Task: estimate the r²SCAN+D3(BJ) result for a two-dimensional crystal of monoclinic Mo$_{2}$SSe$_{2}$Te (P2$_{1}$/m) (2 layers).
Answer: ionization energy 5.47 eV

Task: estimate the HSE06@PBE result for a sheet of Hf2ZrSe6 (C2/m) (1 layer).
Answer: ionization energy 5.90 eV